First-principles data

[r²SCAN+U] Li₄Ni₃Sn₃Sb₂O₁₆ in Cm, monoclinic (remark: the crystal is unstable): energy required to liberate one O₂ molecule = 1.81 eV per molecule
[r²SCAN+U] LiTi₂V₃O₈ in R3̄m, rhombohedral (remark: the crystal is unstable): energy required to liberate one O₂ molecule = 6.14 eV per molecule
[r2SCAN] CuRuO₄ in Pnc2, orthorhombic (remark: the crystal is unstable): energy required to liberate one O₂ molecule = -1.21 eV per molecule
[r²SCAN+U] LiNiSnO4 in Imma (remark: the crystal is unstable): energy required to liberate one O₂ molecule = -0.62 eV per molecule
[r²SCAN+U] Li₄NpO₅ in I4/m, tetragonal: energy required to liberate one O₂ molecule = 4.80 eV per molecule, mass loss as O₂ in the first decomposition step = 1.5 %
[r2SCAN] 6H-perovskite Ba₃ZrIr₂O₉: energy required to liberate one O₂ molecule = 3.71 eV per molecule, mass loss as O₂ in the first decomposition step = 4.3 %
[r2SCAN] NiGaAlO4 in Imma: energy required to liberate one O₂ molecule = 5.19 eV per molecule, mass loss as O₂ in the first decomposition step = 3.6 %
[r2SCAN] SrIrO3 in Cmcm, species: O2: energy required to liberate one O₂ molecule = 3.04 eV per molecule, mass loss as O₂ in the first decomposition step = 4.2 %
[r2SCAN] LiHgAsO₄ in Cmcm, orthorhombic (remark: the crystal is unstable): energy required to liberate one O₂ molecule = 0.04 eV per molecule
[r²SCAN+U] PbTi2O5 in Pmmn (remark: the crystal is unstable): energy required to liberate one O₂ molecule = 3.88 eV per molecule
[r2SCAN] Cu3Ru4O12 in Im-3: energy required to liberate one O₂ molecule = 0.84 eV per molecule, mass loss as O₂ in the first decomposition step = 2.0 %
[r2SCAN] CaHgO₂ in R3̄m, rhombohedral: energy required to liberate one O₂ molecule = 2.50 eV per molecule, mass loss as O₂ in the first decomposition step = 5.9 %
[r2SCAN] Ba₃Ir₂O₉ in R3̄c, rhombohedral: energy required to liberate one O₂ molecule = 2.14 eV per molecule, mass loss as O₂ in the first decomposition step = 1.2 %